According to r2SCAN meta-GGA, orthorhombic intermetallic Ca₆Cu₂PdAu₃ (No. 65) has an enthalpy of formation of -0.5 eV per atom.
At the HSE06 hybrid DFT level, rhombohedral K₃Ag₃As₂ (potassium silver arsenide) (No. 166) shows an enthalpy of formation of -0.4 eV per atom.
According to HSE06 hybrid DFT, cubic intermetallic TiFeCuAl (No. 216) (remark: doubtful: it includes the strain energy of another functional's geometry) has an enthalpy of formation of 0.0 eV per atom.
At the SevenNet-l3i5 (machine-learned potential) level, Cu4Al3GaO8 (C2/m) shows an enthalpy of formation of -1.9 eV per atom.
At the WC level, Pt3TiNi2Al9 (R3) (remark: doubtful: it includes the strain energy of another functional's geometry) shows an enthalpy of formation of -0.6 eV per atom.
At the PET-OMAD-S (machine-learned potential) level, LaPtAuAl2 (P4/nmm) shows an enthalpy of formation of -0.9 eV per atom.
At the DFT (PBEsol) level, monoclinic C3 N6 Sc1 Y1 (No. 8) shows an enthalpy of formation of -0.8 eV per atom.
At the r2SCAN+SOC level, rhombohedral Mg₆Ga₅N (magnesium gallium nitride) (No. 167) shows an enthalpy of formation of -0.3 eV per atom.
At the r2SCAN meta-GGA level, monoclinic PtTaNbTe₆ (platinum tantalum niobium telluride) (No. 8) (remark: doubtful: it includes the strain energy of another functional's geometry) shows an enthalpy of formation of -0.4 eV per atom.
According to rVV10, an atomically thin sheet of orthorhombic Br1 Cl1 Co2 Te2 (No. 25) (1-layer-thick film) has an enthalpy of formation of -0.3 eV per atom.
According to PET-OMAD-S+D3(BJ) (machine-learned potential), monoclinic Hg1 Li2 S3 Sn1 Te1 (No. 8) has an enthalpy of formation of -0.7 eV per atom.
At the MS2 level, rhombohedral ZnHfO₃ (zinc hafnium oxide) (No. 161) (remark: doubtful: it includes the strain energy of another functional's geometry) shows an enthalpy of formation of -2.6 eV per atom.